Computed values

tetragonal Co3Mn3Ni4 in P4mm, no. 99 by PBEsol -> lattice constant a 2.429 Å, lattice constant c 17.67 Å
Br2CdO2Sn2, 2D sheet by r²SCAN -> lattice constant a 3.733 Å, lattice constant b 12.70 Å, height between the outermost atoms 3.979 Å
VTe2H in R3m by HSE06+D3 -> lattice constant a 3.401 Å, lattice constant c 21.74 Å, density 7.027 g/cm³, mean distance to the nearest neighbour 2.324 Å, mean spacing of the layers 7.246 Å
MgBeSi2P4 in I-4 by r²SCAN -> lattice constant a 5.364 Å, lattice constant c 10.41 Å
monoclinic Al3GaSb4 in Cm, no. 8 by PBEsol -> lattice constant a 7.500 Å, lattice constant b 4.352 Å, lattice constant c 14.29 Å, density 4.542 g/cm³, mean distance to the nearest neighbour 2.660 Å, mean distance from Ga to its 4 nearest neighbours 2.658 Å
hexagonal CSnY2 in P6_3/mmc, no. 194 by r²SCAN -> lattice constant a 3.639 Å, lattice constant c 15.70 Å, density 5.691 g/cm³, mean distance to the nearest neighbour 2.702 Å, shortest distance between two atoms 2.492 Å
monoclinic LaRhSr2 in Cm, no. 8 by r²SCAN -> lattice constant a 7.292 Å, lattice constant b 4.210 Å, lattice constant c 10.88 Å
triclinic F6HSnTl in P1, no. 1, Nb_Sn defect, 1 in 4 by PBEsol -> lattice constant a 4.881 Å, lattice constant b 5.670 Å, lattice constant c 5.866 Å, mean distance from the doped site to its 6 nearest neighbours 2.002 Å, change in volume per atom 2.962 %